## wurtzite GaN (P6₃mc), Oᵢ center, charge -1, spin 1/2, about Cs symmetry, nucleus: Ga with 5 N at 1.97 to 2.27 Å, 2.27 Å from the atom with the most spin
DD-PBE0 on HSE06 geometries results
remark: this charge is never the stable one; the isotropic part lacks core polarization
isotropic ⁶⁹Ga hyperfine coupling a: -88.4 MHz
axial ⁶⁹Ga hyperfine coupling b (A∥ = a + 2b): 6.34 MHz